[r2SCAN] rhombohedral CdPb4S3Se2 (space group R3m, no. 160), (11-20) plane strained biaxially by +1.5%: calculated E_g = 0.78 eV
[HSEsol+SOC] monoclinic Sc2SiTe5Y3 (space group C2/m, no. 12), (010) plane strained biaxially by -0.8%: density of states within about 0.4 eV of the Fermi energy = 0.246 states/eV per atom
[PBEsol+SOC] MnNi7 (space group Fm-3m), at 16 GPa: calculated E_g = 0.00 eV
[LAK] cubic Ru3W (space group Pm-3m, no. 221): volume = 14.5 Å³ per atom
[HISS] orthorhombic B2Fe5Zr (space group Immm, no. 71), FM state: net magnetic moment μ = 1.52 μB per atom
[optB88-vdW] Mo5Ru2 (space group C2/m): density of states within about 0.2 eV of the Fermi energy = 0.940 states/eV per atom
[PET-OMat-S (machine-learned potential)] hexagonal Au2BiSn (space group P-6m2, no. 187), P-6m2 ordering, 100% unlike pairs: ΔE relative to the P3m1 configuration = 9.146 meV/atom
[MACE-MPA-0 (machine-learned potential)] orthorhombic CaIr4La2Mg3 (space group C222, no. 21): E_f = -0.44 eV atom⁻¹
[PBEsol] tetragonal FeNiPd2 (space group P4/mmm, no. 123), (001) plane strained biaxially by -1%: volume = 12.8 Å³ per atom
[LDA] trigonal Ag4CoCu3 (space group P3m1, no. 156), (10-10) plane strained biaxially by +0.75%: net magnetic moment μ = 0.21 μB per atom
[r2SCAN] cubic GeTa (space group Fm-3m, no. 225): mass density = 11.79 g/cm^3, mean nearest-neighbour distance = 2.614 Å, unit cell dimension a = 5.228 Å, mean bond length between the Ge site and its 6 nearest neighbours = 2.614 Å
[HSE06] NiCuIr (space group Imma), at 4.5 GPa: net magnetic moment μ = 0.62 μB per atom
[vdW-DF-cx] monoclinic Au2Ba3OSr (space group C2/m, no. 12): density of states within about 0.2 eV of the Fermi energy = 0.748 states/eV per atom
[PBEsol] trigonal CsGeIO6 (space group P312, no. 149): lowest optical phonon frequency at Γ (imaginary shown as negative) = 54.19 cm^-1, mean high-frequency relative permittivity = 3.145, mean long-wavelength refractive index = 1.774
[HSE06+D3] monoclinic Br2I6NbTa (space group C2, no. 5), -0.75% axial strain in the [010] direction: calculated E_g (direct) = 0.898 eV, strain-induced change in total energy = 0.447 meV/atom, uniaxial stress σ (positive in tension) = -0.511 GPa
[LDA] tetragonal AuY2Zn3 (space group P4mm, no. 99): density of states within about 0.2 eV of the Fermi energy = 0.730 states/eV per atom